Computed values

[DFT-r2SCAN] BeCu2ZrS4 in Ama2: formation energy per atom = -1.04 eV per atom
[r²SCAN+D3(BJ)] CO2 in Pnma, No. 62: me* = 0.75 m0
[MACE-MPA-0 (machine-learned potential)] ZrRu3N4 in Cmmm, at 12 GPa: mean atomic volume = 10.1 Å³/atom
[DFT-PBEsol] RuCo3NiAg3 in P1, No. 1, P1 atomic arrangement with 47% mixed pairs: mean atomic volume = 13.2 Å³/atom
[DFT-r2SCAN] AgAlSnSe4 in I-4, No. 82: calculated direct band gap = 1.566 eV
[TASK] C6H2F2N2O in P2_12_12_1, No. 19: me* = 4.43 m0
[DFT-r2SCAN] C6H6AlIO2 in P-1, No. 2 (remark: doubtful: it includes the strain energy of another functional's geometry): formation energy per atom = -0.46 eV per atom
[GAM] In4PAsSb2 in Aem2, No. 39, 1 GPa: mean atomic volume = 32.4 Å³/atom
[DFT-PBEsol] B3 MgTe, uniaxial strain ∥ [111]: -4.5%, transverse dimensions constant: energy at which optical absorption first reaches 10 per micrometre = 3.542 eV, reflectance at 589 nm = 21.44 %, RI at 589 nm = 2.724, 589 nm extinction coefficient = 0.000, RI at 193 nm = 1.532, 193 nm extinction coefficient = 2.543
[PET-MAD-S 1.6 (machine-learned potential)] B5P2AsSb2 in R3m (remark: without LO-TO splitting): maximum zone-center phonon frequency (no LO-TO splitting) = 787 1/cm
[DFT-PBEsol] Sc6PtSe2 in P-62m: frequency of the lowest Γ-point optical mode (negative values denote imaginary frequencies) = 60.82 1/cm
[LAK] CuBiO2 in P2_1/m, No. 11, -2.25% (001) biaxial strain: calculated bandgap = 1.02 eV
[vdW-DF-C09] Na2CaGe in Fm-3m, No. 225: calculated bandgap = 0.00 eV
[SCAN] TaAg in Pm-3m, No. 221: mean atomic volume = 17.2 Å³/atom
[MACE-MPA-0 (machine-learned potential)] VPt7Ge2 in I4/mmm: formation energy per atom = -0.44 eV per atom
[MS2] Pt2Te in P6_3/mmc, No. 194: electronic density of states near the Fermi level (within about 0.2 eV) = 0.467 states/eV per atom